Calculations on a shorted capacitor of wurtzite AlN (0001) between W(110) electrodes (8 cation planes thick, bcc W strained to fit the film, abrupt single-domain model, polarized from bottom to top, with one N vacancy in the layer of cation plane 5 from the bottom, one per 42 Å², neutral cell) with r2SCAN+rVV10 (remark: not checked against measurements) yield a formation energy of a vacancy with respect to N2 at 0 K, without correction of 5.98 eV, a Bader electron transfer from the defect to the bottom electrode atoms of 0.24 and a ΔN_e (Bader, defect to top electrode's own atoms) of 0.12.
With r2SCAN+rVV10, we obtain for a Pca2_1 Hf0.5Zr0.5O2(111) ferroelectric capacitor with Pt(111) electrodes under short-circuit boundary conditions (6 cation planes thick, ordered alloy, fcc Pt strained to fit the film, abrupt single-domain model, polarization counted from cubic fluorite, polarized from bottom to top, with one O vacancy just under cation plane 2 from the bottom (by its place in the cubic fluorite), on a site that is threefold in the bulk, one per 45 Å², neutral cell) (remark: not checked against measurements; an electrode reconstructed; includes a local reversal of the film's polarization; the defect may be spread over several sites; includes a slide or shear of the stack) a formation energy of a vacancy with respect to O2 at 0 K, without correction of 4.00 eV.
With LDA on r2SCAN+rVV10 geometries, we obtain for a short-circuited Al(111)/wurtzite AlN(0001)/Al(111) capacitor (8 cation planes thick, fcc Al strained to fit the film, abrupt single-domain model, polarized from bottom to top, with one N vacancy in the outermost layer at the bottom interface, one per 58 Å², neutral cell) (remark: not checked against measurements; an electrode reconstructed) a formation energy of a vacancy with respect to N2 at 0 K, without correction of 4.12 eV.